Task: estimate the PBEsol on r2SCAN+rVV10 geometries result for a freestanding HfO$_2$ membrane with (001) faces and 6 cation layers, derived from the polar oIII polymorph (Pca2_1) (polar axis c, 1×2 cell, with 2 × (OH⁻ added on the positive face and H⁺ added on the negative face), doped with 1 La for Hf and 1 interstitial H per 52 Å² cell, dopants in the outermost cation layer at the polarization's positive face) (remark: the same calculation in r2SCAN+rVV10 missed its lab check; includes a lasting rearrangement of the host).
Answer: seg. energy w.r.t. mid-film (negative means favorable) -1.564 eV per La